Q: What does SevenNet-l3i5 (machine-learned potential) give for orthorhombic YAu (Cmcm, #63) (keeping the YPd lattice) (remark: without LO-TO splitting)?
A: The highest optical phonon frequency at Γ is 169 cm^-1.

Q: What does SCAN give for tetragonal FeRh2In (P4/mmm, #123)?
A: The average DOS within approximately ±0.2 eV of the Fermi level is 0.564 states/eV per atom, the mean carrier speed at the Fermi energy is 3.454 10⁵ m/s, the degree of spin polarisation around E_F is -41.77 % and the maximum local spin moment is 3.402 Bohr magnetons.

Q: What does r2SCAN+D3(BJ) give for Hf3SSe4Te (P3m1) (-1% uniaxial strain along [11-20]) (remark: without LO-TO splitting)?
A: The highest optical phonon frequency at Γ is 301 cm^-1.

Task: estimate the PBEsol+SOC result for cubic Mn2CoGa (F-43m, #216).
Answer: average DOS within approximately ±0.2 eV of the Fermi level 1.174 states/eV per atom, maximum local spin moment 3.124 Bohr magnetons and maximum absolute site-resolved orbital moment m_orb 0.060 Bohr magnetons